Computed values

Within r²SCAN, a neutral Sn vacancy in PdInSn (space group P3m1) (27-atom cell) is found to have a density of states N(E) averaged over approximately EF ± 0.4 eV of 0.441 states/eV per atom.
Within r²SCAN, Ga substituting for Ge in CaNiGeH (space group P4/nmm) (25% Ga) is found to have a density of states N(E) averaged over approximately EF ± 0.4 eV of 0.354 states/eV per atom.
InGa2N2Sb (space group Cm) was studied in r²SCAN, where its density of states N(E) averaged over approximately EF ± 0.4 eV equals 0.180 states/eV per atom.
Within PBE, Ge substituting for Si in Co3NiSi8 (space group I4/mmm) (12.5% Ge) (remark: doubtful) is found to have a density of states N(E) averaged over approximately EF ± 0.4 eV of 0.265 states/eV per atom.
Within r2SCAN+rVV10, La substituting for Sr in SrPd5 (space group P6/mmm) (25% La) is found to have a density of states N(E) averaged over approximately EF ± 0.4 eV of 0.790 states/eV per atom.
MoVSSe3 (space group P3m1) (under -1% of biaxial strain in the (0001) plane) was studied in rev-vdW-DF2, where its density of states N(E) averaged over approximately EF ± 0.4 eV equals 0.383 states/eV per atom, its spin polarization around the Fermi energy equals -19.16 % and its highest spin magnetic moment among all atomic sites equals 0.673 μ_B.
Within PBEsol, trigonal Ti2HfCN2 (space group P-3m1, trigonal) is found to have a density of states N(E) averaged over approximately EF ± 0.4 eV of 0.327 states/eV per atom.
ZnGe2SiTe2 (space group R3m) was studied in LDA, where its density of states N(E) averaged over approximately EF ± 0.4 eV equals 0.242 states/eV per atom.
Within PW91, Zn incorporated on the Co sublattice (Zn_Co) in fluorite-type cobalt disilicide (space group Fm-3m, cubic) (substitution level 1/8) is found to have a density of states N(E) averaged over approximately EF ± 0.4 eV of 0.264 states/eV per atom.
P incorporated on the Se sublattice (P_Se) in CdI2-type platinum(IV) selenide (1-in-18 doping, with -1.5% equibiaxial strain parallel to (0001)) was studied in PBE (remark: doubtful: the average over energy may be far from the value at the Fermi level itself, and can even change the other way), where its density of states N(E) averaged over approximately EF ± 0.4 eV equals 0.243 states/eV per atom.
orthorhombic CoNi4Si10 (space group Immm, orthorhombic) was studied in PBEsol (remark: doubtful: the average over energy may be far from the value at the Fermi level itself, and can even change the other way), where its density of states N(E) averaged over approximately EF ± 0.4 eV equals 0.223 states/eV per atom.
Within PBEsol+SOC, substitutional Ga (Ga_In) in tetragonal In (indium metal) (space group I4/mmm, tetragonal) (Ga doping level: 12.5%) (remark: doubtful: the k-mesh, or the interpolation on it, may be too coarse) is found to have a density of states N(E) averaged over approximately EF ± 0.4 eV of 0.493 states/eV per atom.